Simulation summary

Ni(PF3)3 adsorbed on the Si-precovered (13.0 nm⁻²), Ni/Si-terminated (111) surface of NiSi, slab area 1.54 × 10⁻¹⁴ cm² per cell by rev-vdW-DF2 (remark: the search may have missed a lower arrangement of the layer) -> shortest adsorbate-to-substrate Ni–Si bond distance 2.41 Å, longest Ni-P bond length in the adsorbate 2.12 Å, internal F-P bond length of the adsorbate 1.58 Å
Ni(CH3N(CH3)CH2CHN(CH3)CH3) adsorbed on Ni-terminated δ-Ni2Si(100) (axes b < a < c) by rev-vdW-DF2 -> shortest adsorbate-to-substrate Ni–Si bond distance 2.33 Å, minimum Ni-Ni bond length between adsorbate and surface 2.45 Å, shortest adsorbate-to-substrate N–Ni bond distance 2.06 Å, internal Ni-N bond length of the adsorbate 1.98 Å, longest C-N bond length in the adsorbate 1.49 Å, internal Ni-C bond length of the adsorbate 1.94 Å
Ni(iPr-amd) adsorbed on Si-terminated NiSi2(111), iPr-amd: N,N'-diisopropylacetamidinate by rev-vdW-DF2 -> shortest adsorbate-to-substrate Ni–Si bond distance 2.25 Å, minimum Ni-Ni bond length between adsorbate and surface 2.59 Å, shortest adsorbate-to-substrate N–Si bond distance 1.84 Å, largest C-C bond length inside the adsorbate 1.53 Å, internal Ni-N bond length of the adsorbate 1.94 Å, longest C-N bond length in the adsorbate 1.49 Å
NiCp2 adsorbed on bare CoSi2(111), ending in a Si-Co-Si trilayer, coverage 0.91 per nm², intact by rev-vdW-DF2 (remark: partly dissociated, with a bond stretched by over 18%) -> shortest Ni(adsorbate)-Si(surface) bond length 2.30 Å